According to optB88-vdW//rev-vdW-DF2, the reaction CCCH2O* → CH2CC* + O* on Ir(100) (remark: not checked against measurements) has a reaction energy with each species adsorbed separately of -0.60 eV.

At the r²SCAN+rVV10//rev-vdW-DF2 level, *AlH(CH3)2I + *Cu → *AlH(CH3)I + *Cu(CH3) on CuAl2(101) (θ phase, Al/Cu-terminated) (remark: this method puts whole depositions too far uphill; a bond is so stretched that an adsorbate may be little more than its pieces) shows a reaction energy with each species adsorbed separately of 0.27 eV.